Ca2ZnSb2 (#12) by rVV10 => density of electronic states g(E) within roughly 0.2 eV on either side of the Fermi level 0.160 states/eV per atom
NiTeBr (#160) by DFT (LDA) => density of electronic states g(E) within roughly 0.2 eV on either side of the Fermi level 0.852 states/eV per atom, mean carrier speed at the Fermi energy 3.119 10⁵ m/s
Be5Fe (#216) by DFT-HSE06 => density of electronic states g(E) within roughly 0.2 eV on either side of the Fermi level 0.185 states/eV per atom, spin polarisation near the Fermi level -50.86 %, max. atomic spin moment m_s 2.487 Bohr magnetons
BaRh2B2 (#139) by DFT-r2SCAN => density of electronic states g(E) within roughly 0.2 eV on either side of the Fermi level 0.233 states/eV per atom
Sc4Au3Zn (#123) by optB88-vdW => density of electronic states g(E) within roughly 0.2 eV on either side of the Fermi level 0.744 states/eV per atom
ZrMoS4 (C2/m) by r2SCAN+D3(BJ) => density of electronic states g(E) within roughly 0.2 eV on either side of the Fermi level 0.629 states/eV per atom, G_Hill 31.16 GPa, Young's modulus (Voigt–Reuss–Hill average) 75.64 GPa, Poisson's ratio ν_H in the Hill approximation 0.214
NbIr (#123), +2% [001] uniaxial strain, lateral dimensions fixed by DFT-PBEsol => density of electronic states g(E) within roughly 0.2 eV on either side of the Fermi level 0.876 states/eV per atom, mean carrier speed at the Fermi energy 6.025 10⁵ m/s, longitudinal stress in uniaxial tension (+) or compression (−) 8.720 GPa
Sc4NO3 (#221) by DFT-r2SCAN => density of electronic states g(E) within roughly 0.2 eV on either side of the Fermi level 0.336 states/eV per atom, G_Hill 134.6 GPa, Young's modulus (Voigt–Reuss–Hill average) 329.6 GPa, C11 422.2 GPa, C12 88.06 GPa, C44 116.4 GPa
MgTaAu6 (#123) by DFT (LDA) => density of electronic states g(E) within roughly 0.2 eV on either side of the Fermi level 0.617 states/eV per atom
HfNi6As (#123) by DFT-PBEsol => density of electronic states g(E) within roughly 0.2 eV on either side of the Fermi level 0.467 states/eV per atom
CoZn3 (I4/mmm), on the lattice of CoNi3 by HISS => density of electronic states g(E) within roughly 0.2 eV on either side of the Fermi level 0.251 states/eV per atom, spin polarisation near the Fermi level -19.34 %, max. atomic spin moment m_s 1.131 Bohr magnetons
ScZr2As (#63) by OFR2 => density of electronic states g(E) within roughly 0.2 eV on either side of the Fermi level 0.965 states/eV per atom
L10 VRh by DFT-HSE06 => density of electronic states g(E) within roughly 0.2 eV on either side of the Fermi level 0.643 states/eV per atom, mean carrier speed at the Fermi energy 7.526 10⁵ m/s
Ag2Al (#15) by DFT-PBEsol => density of electronic states g(E) within roughly 0.2 eV on either side of the Fermi level 0.296 states/eV per atom
Ag3BiSe4 (#12) by DFT-PBEsol => density of electronic states g(E) within roughly 0.2 eV on either side of the Fermi level 0.385 states/eV per atom
Sc4Ir2Tl (#166) by vdW-DF-C09 => density of electronic states g(E) within roughly 0.2 eV on either side of the Fermi level 0.563 states/eV per atom